Computed values

rev-vdW-DF2 run on decomposition of adsorbed SiH3OC(CH3)(CHC(CH3)(O)) to adsorbed acetylacetonate and adsorbed SiH3 on the silicon-terminated (111) surface of NiSi2, acac: acetylacetonate (remark: not checked against measurements; a lower, chelated state may have been missed) finished: reaction energy (each species adsorbed separately) = -0.01 eV